DFT results

CuReO4Cl in Pmmn, No. 59; DFT-r2SCAN; density 5.07 g/cm³; energy above competing phases 15 meV/atom; cohesive energy 4.80 eV/atom
Sr2LuNbO6 in P21/c; DFT-r2SCAN; bulk modulus 154 GPa
CsCuF5 in C2/m, No. 12; DFT-r2SCAN; formation energy -1.89 eV/atom
ScBe2 in P63/mmc, No. 194; rev-vdW-DF2; density 2.75 g/cm³; states at Fermi level 0.68 per eV per atom
LuCuSbF in P4/nmm, No. 129; DFT-HSE06; calculated least direct gap 0.35 eV
PtI3Cl in Cc, No. 9; DFT-r2SCAN; calculated band gap 0.93 eV
CsCu3S2 in P-3m1, No. 164; DFT-HSE06; calculated least direct gap 3.18 eV; density 3.71 g/cm³; energy above competing phases -65 meV/atom
CsCa4Bi3 in P4/mmm, No. 123; r²SCAN+rVV10; density 4.52 g/cm³; energy above competing phases 126 meV/atom; cohesive energy 3.04 eV/atom
K2Ni2(SeO3)3 in R3m; r²SCAN+U; largest atomic moment 1.71 μB; magnetisation 0.00 T; lead of parallel spins over the best other order -6 meV per magnetic atom
Sr2BiCoO6 in P-1, No. 2; DFT-r2SCAN; volume 13.2 Å³/atom
K2Sc2GeSe5 in R3m, No. 160; r²SCAN+rVV10; formation energy -1.53 eV/atom
Na2AgFeF6 in Fm-3m, No. 225; r²SCAN+U; volume 15.3 Å³/atom
GaAlO3 in R-3, No. 148; DFT-HSE06; bulk modulus in HSE06 246 GPa; shear modulus in HSE06 126 GPa; Young's modulus in HSE06 324 GPa
Rb2LiMnCl6 in I4/mmm, No. 139; r²SCAN+U+rVV10; volume 24.1 Å³/atom
LiLa4CoO8 in Cmmm, No. 65; r²SCAN+U; volume 13.0 Å³/atom
Th3Pt3Sb4 in I-43d; r²SCAN+rVV10; formation energy -1.27 eV/atom
scheelite-type LiErF4; DFT-r2SCAN; formation energy -4.09 eV/atom
CaFeN in P42/mmc, No. 131; DFT-r2SCAN; density 3.89 g/cm³; energy above competing phases 39 meV/atom; cohesive energy 4.55 eV/atom; states at Fermi level 0.01 per eV per atom
K3TaSe4 in I-43m; DFT-r2SCAN; volume 32.5 Å³/atom
pyrite-type OsSe2; DFT-r2SCAN; calculated band gap 0.00 eV
Y2CoTiO6 in P21/m, No. 11; r²SCAN+U; magnetic moment 0.00 μB/atom
Cs2BiAlO4 in Pmn21, No. 31; DFT-HSE06; calculated band gap 3.95 eV
K4Y3U2S10 in R-3m, No. 166; DFT-r2SCAN (remark: the magnetic order is undecided); largest atomic moment 2.25 μB; magnetisation 0.11 T; size of the spin polarisation at Fermi level 100 %; lead of parallel spins over the best other order 0.0 meV per magnetic atom
LaSc2O4 in Cmcm, No. 63; DFT-PBE; density 5.38 g/cm³; energy above competing phases 62 meV/atom; cohesive energy 6.87 eV/atom; states at Fermi level 0.24 per eV per atom
B2 TlBr; DFT-r2SCAN; formation energy -0.97 eV/atom [lab value: formation enthalpy -41.27 kcal/mol, or -0.8948 eV/atom (298 K)]
Rb5Nb4VO15 in Pm; r²SCAN+rVV10; volume 15.3 Å³/atom
LuOBr in P4/nmm; optB86b-vdW; magnetic moment 0.00 μB/atom
Ba2SrWO6 in C2/m, No. 12; DD-r²SCANH with spin-orbit coupling; excess of the least direct gap over the band gap by DD-r2SCANH 0.13 eV
CsRuO3 in P63/mmc, No. 194; a learned potential, on a structure that the potential relaxed and DFT didn't; volume by a learned potential, on a structure that it relaxed and DFT didn't 17.13 Å³ per atom; formation energy by a learned potential, on a structure that it relaxed and DFT didn't -1.282 eV per atom; energy above rivals by a learned potential, on a structure that it relaxed and DFT didn't 23 meV per atom
LiBaLaWO6 in I-4; DFT-r2SCAN; density 7.22 g/cm³; energy above competing phases 23 meV/atom; cohesive energy 6.23 eV/atom
Ca2LuF7 in Cmme, No. 67; DFT-r2SCAN; calculated band gap 6.86 eV
MoO3 in Cm, No. 8; DFT-HSE06; calculated band gap 0.00 eV [lab value: MoO3 (Pnma): optical gap 3.0 eV (optical absorption)]